* substrate-free Hf0.5Zr0.5O2 film with a thickness of 4 cation layers, cut parallel to the (001) plane of the polar Pca21 crystal, polar axis c, Hf and Zr in alternate planes, with 1 × (OH⁻ added on the positive face and H⁺ added on the negative face) per 26 Å² cell: r2SCAN+rVV10 (remark: not checked against measurements) effective coordination number in cation layer 1 (counted from the polarization's positive face) 5.5, effective coordination number in cation layer 2 (counted from the polarization's positive face) 6.8, effective coordination number in cation layer 3 (counted from the polarization's positive face) 6.6, effective coordination number in cation layer 4 (counted from the polarization's positive face) 5.7
* substrate-free ZrO2 film 8 cation layers thick, cut parallel to the (011) plane of the monoclinic P21/c crystal, 2×1 cell, bare: r2SCAN+rVV10 (remark: not checked against measurements) effective coordination number in cation layer 1 (counted from the surface, mean of both faces) 5.2, effective coordination number in cation layer 2 (counted from the surface, mean of both faces) 6.4, effective coordination number in cation layer 3 (counted from the surface, mean of both faces) 6.8, effective coordination number in cation layer 4 (counted from the surface, mean of both faces) 6.8
* freestanding (210)-oriented film of rocksalt MgO (Fm-3m, 19 cation layers thick), bare: r2SCAN+rVV10 (remark: not checked against measurements) effective coordination number in cation layer 1 (counted from the surface, mean of both faces) 3.9, effective coordination number in cation layer 2 (counted from the surface, mean of both faces) 4.9, effective coordination number in cation layer 3 (counted from the surface, mean of both faces) 5.8, effective coordination number in cation layer 4 (counted from the surface, mean of both faces) 6.0, effective coordination number in cation layer 5 (counted from the surface, mean of both faces) 6.0, effective coordination number in cation layer 6 (counted from the surface, mean of both faces) 6.0
* substrate-free HfO2 film with a thickness of 12 cation layers, cut parallel to the (011) plane of the polar Pca21 crystal, polar axis c, 1×2 cell, with 1 × (O²⁻ added on the positive face and O²⁻ taken off on the negative face) per 74 Å² cell: r2SCAN+rVV10 (remark: not checked against measurements) effective coordination number in cation layer 1 (counted from the polarization's positive face) 5.2, effective coordination number in cation layer 2 (counted from the polarization's positive face) 6.8, effective coordination number in cation layer 3 (counted from the polarization's positive face) 6.9, effective coordination number in cation layer 4 (counted from the polarization's positive face) 6.8, effective coordination number in cation layer 5 (counted from the polarization's positive face) 6.8, effective coordination number in cation layer 6 (counted from the polarization's positive face) 6.8
* free-standing (10-11) film of 2 cation layers cut from hexagonal (P-3m1) La2O3, indexed on a 3.9 × 3.9 × 6.1 Å cell, bare: r2SCAN+rVV10 (remark: not checked against measurements; the film left that phase as it relaxed, and what it became depends on the search) effective coordination number in cation layer 1 (counted from the surface, mean of both faces) 5.0
* freestanding (11-20)-oriented α-Ga2O3 (corundum structure, R-3c) film 5 cation layers thick, indexed on a 5.0 × 5.0 × 13.4 Å cell, bare: r2SCAN+rVV10 (remark: not checked against measurements) effective coordination number in cation layer 1 (counted from the surface, mean of both faces) 4.3, effective coordination number in cation layer 2 (counted from the surface, mean of both faces) 5.3, effective coordination number in cation layer 3 (counted from the surface, mean of both faces) 5.7
* (0001) slab in vacuum with 3 cation layers cleaved from bulk wurtzite AlN (space group P6_3mc), 2×2 cell, with 3 × (OH⁻ added on the positive face and H⁺ added on the negative face) per 33 Å² cell: r2SCAN+rVV10 (remark: not checked against measurements) effective coordination number in cation layer 1 (counted from the polarization's positive face) 4.4, effective coordination number in cation layer 2 (counted from the polarization's positive face) 4.0, effective coordination number in cation layer 3 (counted from the polarization's positive face) 3.9
* anatase TiO2 (001) (bulk I41/amd, free-standing slab, 6 cation layers), 2×2 cell, with 1 × (3 O replaced by 2 N) on each face per 57 Å² cell: r2SCAN+rVV10 (remark: not checked against measurements) effective coordination number in cation layer 1 (counted from the surface, mean of both faces) 4.1, effective coordination number in cation layer 2 (counted from the surface, mean of both faces) 5.7, effective coordination number in cation layer 3 (counted from the surface, mean of both faces) 6.0